DFT results

Crystal & System & Theory & Remark & Maximum cross-section σ_max of the 1st of 2 O K-edge absorption peaks [Mb] & Oxygen K-edge photoabsorption cross section at peak 2 of 2 [Mb] \\
\hline
amorphous InGaZnO4 cooled from the melt at 3 K/ps & O atom (of a hydroxyl; neighbours Zn at 2.13 Å (which has 5 O), In at 2.21 Å (5 O), In at 2.49 Å (6 O); H at 0.970 Å; 0.97 Å from the defect) at interstitial H (charge +1; as a hydroxyl; nearest metals Zn at 2.4 Å, Zn at 2.5 Å, In at 2.6 Å, In at 2.8 Å and Ga at 3.3 Å), smeared by 1 eV, energy axis anchored to the peak position measured for ZnO & r2SCAN with half a core hole & not checked against measurements; a learned potential made the glass & 1.26 & 1.04 \\